DFT results

## monoclinic HfO2, substitutional lutetium impurity at the hafnium site paired with a substitutional indium impurity at the hafnium site
DFT-HSE06 results
E_b ((In_Hf–Lu_Hf)^{2-} formed from In_Hf^{-} + Lu_Hf^{-}, > 0 is attractive): -0.16 eV

## monoclinic ZrHfO4 in Pc, vacant zirconium site paired with a substitutional silicon impurity at the hafnium site, ordered alloy
DFT-r2SCAN results
remark: Si_Hf–v_Zr(-4) may not be converged; Si_Hf–v_Zr can rearrange into a lower defect; v_Zr can rearrange into a lower defect
E_b ((Si_Hf–Va_Zr)^{4-} formed from Si_Hf^{0} + Va_Zr^{4-}, > 0 is attractive): 1.70 eV

## α-Al2O3 in R-3c, substitutional zirconium impurity at the aluminum site paired with a substitutional zinc impurity at the aluminum site
DFT-r2SCAN results
E_b ((Zn_Al–Zr_Al)^{2+} formed from Zn_Al^{+} + Zr_Al^{+}, > 0 is attractive): -0.27 eV
E_b ((Zn_Al–Zr_Al)^{+} formed from Zn_Al^{0} + Zr_Al^{+}, > 0 is attractive): 0.14 eV
E_b ((Zn_Al–Zr_Al)^{0} formed from Zn_Al^{-} + Zr_Al^{+}, > 0 is attractive): 0.71 eV
E_b ((Zn_Al–Zr_Al)^{-} formed from Zn_Al^{-} + Zr_Al^{0}, > 0 is attractive): 0.25 eV

## baddeleyite (ZrO2), fluorine in an interstitial position paired with a substitutional hafnium impurity at the zirconium site
DFT-r2SCAN results
remark: Hf_Zr–F_i can rearrange into a lower defect; the host may rearrange around F_i(0); F_i can rearrange into a lower defect
E_b ((Hf_Zr–F_i)^{0} formed from Hf_Zr^{0} + F_i^{0}, > 0 is attractive): -0.06 eV